Simulation summary

Q: What does r2SCAN+rVV10//rev-vdW-DF2 give for the formation of Al(CH$_{3}$CH(CH$_{2}$)CH$_{3}$)3I* and Cu* from Al(CH$_{3}$CH(CH$_{2}$)CH$_{3}$)3* and CuI* on the Al-terminated (001) facet of θ-phase CuAl$_{2}$ (remark: the same calculation in rev-vdW-DF2 missed its lab check; only an estimate, as no saddle converged; further bonds break past the saddle)?
A: The activation barrier from the separately adsorbed reactants is 1.79 eV.

Q: What does ωB97M-V/SMD//B3LYP-D4 give for the first transition state in the aqueous oxidation of the Si-Si bond of SiH(SiH3)F-SiH3 (a cluster model of silicon) by H2O2 (3 further explicit waters, etchant at 1 mol/L, multistep oxidation; at this point: Si-O forms and H transfer)?
A: The Si-Si Wiberg bond order (bond to the leaving group) is 0.96, the intrinsic atomic orbital charge on the central Si is 0.74 e, the intrinsic atomic orbital charge on the leaving Si is 0.35 e and the Si-O Wiberg bond order (forming bond) is 0.36.

Task: estimate the r2SCAN-D4//ωB97X-D3(BJ) result for the gas-phase dissociative electron attachment e⁻ + Hf(MeCp)Me(OMe) → Hf(MeCp)(OMe) + CH3⁻ (remark: not checked against measurements).
Answer: thermochemical threshold energy at 0 K 3.21 eV

Q: What does PBEsol give for randomly placed Ca atoms on Al sites in Al4Ca (I4/mmm) (6.0 per 100 lattice sites, or 8% of the Al sites) (remark: the lattice partly rebuilt itself on relaxing)?
A: The root-mean-square displacement of the atoms from their lattice sites is 0.58 Å and the largest principal strain against the perfect crystal at equal volume (in any cell, uncertain by up to 2 points) is 2.9 %.

Task: estimate the PBEsol (partly with r2SCAN force constants) + T-matrix and Boltzmann transport result for W on Ga's site in zinc-blende GaP (F-43m) (charge +1, 2 unpaired electrons, no free-carrier scattering, 1e20 defects/cm³) (remark: the same calculation in r2SCAN missed its lab check on dopants that give free carriers; the defect's scattering is probably a little low; leaves out scattering by the defect's spin or reorientation; from a small supercell, whose images affect the defect strongly).
Answer: lattice thermal conductivity at 300 K (with only the defect's force-constant change) 58.0 W/(m K)

Task: estimate the ωB97X-D3(BJ) result for gaseous AlF3(SMe2)⁻ (doublet, in loosely held pieces, anion of: (dimethyl sulfide)trifluoroaluminium).
Answer: zero-point energy 2.120 eV

Task: estimate the rev-vdW-DF2 result for AlH3(N(CH3)3) adsorbed on Al-terminated γ-TiAl(110) (remark: this method missed its lab check).
Answer: adsorption energy (negative if bound) -1.90 eV and formation energy (against Al(s), CH4(g), NH3(g) and H2(g)) 0.70 eV

Q: What does r2SCAN+rVV10 give for Hf$_{0.5}$Zr$_{0.5}$O$_{2}$:Nb,N (Pbcn, Nb cation fraction 6.25%, N anion fraction 3.12%) (cell and ions relaxed to zero stress, single Hf$_{15}$Zr$_{15}$Nb$_{2}$O$_{62}$N$_{2}$ SQS cell) (remark: not checked against measurements)?
A: The energy relative to the polar Pca21 phase is 74.8 meV per formula unit.

Task: estimate the transition-state theory on HSE06-D3(BJ)//r2SCAN+rVV10 result for the reaction [C2H3O2]* + MoO2Cl2 → Cl* + [C2H3O2]MoO2Cl* at a full inhibitor layer of acetic acid (bound by AcOH + OH* → C2H3O2* + H2O; 3.9 per nm²) on amorphous Ta2O5 with 4.7 OH per nm² (1.27 nm² cell, gas at 10 Pa) (remark: not checked against measurements; a lower path may exist; from a constrained structure, not a true saddle; in the adsorbed product the ligand only bridges to the surface; one patch of a glass that a learned potential made; the reference layer relaxed to a lower form; the slab has a lower form; the top may be a constrained point on the way into the layer; with estimated vibrations).
Answer: log10 of the reverse rate constant in s⁻¹ (400 °C) 12.6

Task: estimate the r2SCAN+rVV10//rev-vdW-DF2 result for Cl adsorbed on the Al/Ni-terminated (110) surface of NiAl with 10.7 preadsorbed O atoms per nm² (0.94 nm² of surface per periodic cell) (remark: the same calculation in rev-vdW-DF2 missed its lab check on clean surfaces; the surface itself rearranges).
Answer: adsorption energy (negative if bound) -3.60 eV and change in adsorption energy from the clean surface (positive if weaker) -0.15 eV

Q: What does r2SCAN give for a free-standing (110) slab, 2.9 nm thick, of Mo (Im$\bar{3}$m) (13 atomic planes, ordered array of 7.1 N adatoms per nm² on the upper surface)?
A: The height of N above the film's highest atom is 1.02 Å and the shortest distance from adsorbed N to Mo is 1.95 Å.

Task: estimate the ωB97M-V//r2SCAN+rVV10 result for the reaction In* + MoF6(g) → [1 Mo in In's place, with 3 F adsorbed]* + InF3(g) at a top In atom (originally bonded to 5 O) on clean In$_{2}$O$_{3}$(111) surface of the bixbyite phase (simulation cell with a 1.78 nm² cross-section parallel to the surface) (remark: not checked against measurements).
Answer: reaction energy of the conversion -1.43 eV

Task: estimate the r2SCAN result for an O atom (bonded to 1 In, 1 Ga and 2 Zn; 3.62 Å from the defect) at an O vacancy (charge +2; the missing O was bonded to 1 In, 1 Ga and 1 Zn; nearest metals Zn at 2.3 Å, In at 2.6 Å, Ga at 2.7 Å, Zn at 3.2 Å and In at 3.4 Å) in amorphous InGaZnO$_{4}$ (a-InGaZnO$_{4}$) (remark: not checked against measurements; a learned potential made the glass; without the cell's charged background, about 0.2 eV higher per unit of positive charge; with the core hole its sign may differ).
Answer: initial-state O 1s binding-energy shift (relative to its element's mean in the defect-free film) 0.11 eV and initial-state O 1s binding-energy shift (relative to the same atom without the defect) 0.02 eV

Q: What does rev-vdW-DF2 give for gaseous Ca(C2H12B2N)2(dme) (C2H12B2N has SMILES [BH3-][N+]([BH3-])(C)C) (from the crystal with space group P-1, 4 formula units per primitive cell)?
A: The dipole moment is 5.93 D, the mean Ca-O bond length is 2.448 Å and the mean Ca-B bond length is 2.733 Å.

Task: estimate the PBEsol result for wurtzite AlN with Ca on 8.33% of the cation sites and Ta on 4.17% of the cation sites (stress-free, one quasi-random Al42Ca4Ta2N48 cell).
Answer: static permittivity perpendicular to c (at fixed strain) 9.07 and static permittivity along c (at fixed strain) 10.97

Q: What does RPBE on rescaled r2SCAN geometries give for a free-standing 1.73 nm diameter [111] nanowire of Nb (Im-3m) (37 atoms per repeat) (remark: functionals differ widely on its moments; its moments gain little, and may vanish with more k-points)?
A: The largest atomic magnetic moment is 0.00 μB.

Task: estimate the r2SCAN result for Cl-for-Al substitution at the Σ5 (310)[001] symmetric tilt grain boundary in IrAl of CsCl type (substitutional at the most compressed Al site, one solute per 0.85 nm²) (remark: not checked against measurements).
Answer: segregation energy from a substitutional site in bulk IrAl (negative if bound) 0.43 eV

Q: What does PBEsol on r2SCAN geometries give for substitutional Be on the Cu site at the maximum of the generalized stacking fault energy (GSFE) curve for 1/6[11$\bar{2}$] slip on the (111) plane in Cu (Fm$\bar{3}$m) (remark: not checked against measurements)?
A: The segregation energy (on the site nearest the fault plane, negative if bound) is -0.020 eV.

Q: What does r2SCAN-D4/SMD//B3LYP-D4 with no outer waters give for the complexation equilibrium [VF$_{4}$(H$_{2}$O)$_{2}$]⁻(aq) + F⁻(aq) ⇌ [VF$_{5}$(H$_{2}$O)]²⁻(aq) + H$_{2}$O (remark: the same calculation in ωB97M-V/SMD missed its lab check; the method's mean absolute error on like measurements is 8.8 log units)?
A: The log10 of the binding constant at 25 °C is 10.0.

Task: estimate the ωB97X-D3(BJ) result for an intermediate of the gas-phase ligand exchange MoH2Cp2 + Al(CH3)3 → MoH2(CH3)Cp + Al(CH3)2Cp (singlet, both breaking and forming bonds present).
Answer: entropy at 298 K and 1 bar relative to the separated reactants -173.5 J/(mol K), Mo-Al distance (additional bond between the two reactants) 2.92 Å, Mo-Al Mayer bond order (additional bond between the two reactants) 0.20 and total Hirshfeld charge on the first reactant's atoms 0.14 e

Task: estimate the PBEsol ΔSCF on r2SCAN geometries result for Ti on Ge's site in rutile GeO2 (P42/mnm) (charge 0, atom: Ge with 6 O at 1.87 to 1.91 Å, 2.9 Å from the defect) (remark: such values missed their lab check).
Answer: core-level Ge 2p binding-energy shift (relative to the perfect crystal) -0.04 eV

Q: What does RPBE + defect scattering theory give for a $\mathrm{Cu_{Si}}$ center in ZrSi$_{2}$ (Cmcm) (Wyckoff 4c site of Si, shortest interatomic distance 2.60 Å (to Si)) (remark: not checked against measurements)?
A: The residual resistivity in the dilute limit (averaged over directions) is 20.6 μΩ cm per at.%.

Q: What does r2SCAN give for Ru (P63/mmc) (in uniaxial strain normal to (11-20), lateral lattice held)?
A: The longitudinal modulus (at small strain) is 603 GPa.

Task: estimate the PBEsol result for diffusion of the interstitial C along the (112)[1-10] symmetric tilt grain boundary in C11b WSi2 (remark: not checked against measurements).
Answer: migration barrier (along [1-10]) 1.82 eV, migration barrier (along [11-1]) 1.52 eV, migration barrier in the easiest direction minus the bulk's 0.60 eV and migration barrier in the easiest direction minus the bulk's, plus the segregation energy -1.71 eV